With DFT (LDA), we obtain for Ni$_2$RuW (P4/mmm, no. 123) a volume per atom of 12.1 Å³/atom.

Calculations on Zr$_3$HfO (Pm-3m, no. 221) with SCAN yield a near-Fermi-level density of states (DOS, window half-width ≈ 0.2 eV) of 0.710 states/eV per atom.

Calculations on NiCo$_2$Ru$_2$ (P2/m, no. 10) (biaxially strained by -2% in the (001) plane) with DFT (PBEsol) yield a net magnetization of 0.71 μB per atom.

With DFT (r2SCAN), we obtain for Au$_4$Si (I-42m, no. 121) a volume per atom of 18.0 Å³/atom.

Calculations on CoRhFeSi (F-43m, no. 216) (+2% strain applied along the [001] axis) with rev-vdW-DF2 yield a near-Fermi-level density of states (DOS, window half-width ≈ 0.2 eV) of 1.311 states/eV per atom, an average Fermi velocity of 2.101 10⁵ m/s, an electron spin polarization in an energy window around E$_F$ of -66.48 %, a max. atomic spin moment m$_s$ of 2.773 μ_B, a strain-induced change in total energy of -3.324 meV/atom and a σ (uniaxial, tension positive) of -3.401 GPa.

Calculations on kotulskite (palladium monotelluride) (biaxially strained by +2.4% in the (10-10) plane) with DFT (PBEsol) (remark: without LO-TO splitting) yield a highest optical phonon frequency at Γ of 165 cm⁻¹.

Calculations on W$_4$Se$_3$S$_3$Te$_2$ (P1, no. 1) with rVV10 (remark: doubtful: it relaxed to a cell whose proportions differ from the given one's by over 8%) yield a bulk elastic modulus of 51 GPa.

Calculations on AgTaPt2 (Pmm2) with EAM (force field) yield a G$_H$ of 29.48 GPa, an E$_{Hill}$ of 81.38 GPa, a Hill-averaged Poisson ratio of 0.380, a longitudinal wave speed c$_L$ in a polycrystal of 2.989 km s⁻¹, a transverse elastic wave velocity in the polycrystal of 1.314 km s⁻¹ and a Debye temperature from elastic constants of 173.4 K.